Simulation summary

compound & system & functional & d$_{min}$(C–Rh), adsorbate C to surface Rh [Å] & r$_{max}$(C–H), adsorbate-internal bonds [Å] & C–C bond length in the adsorbate [Å] \\
\hline
C$_{2}$H$_{5}$ on Cp-precovered Rh(111) (1.9 Cp/nm²) & lateral cell area: 1.57 nm² & rev-vdW-DF2 & 2.09 & 1.11 & 1.52 \\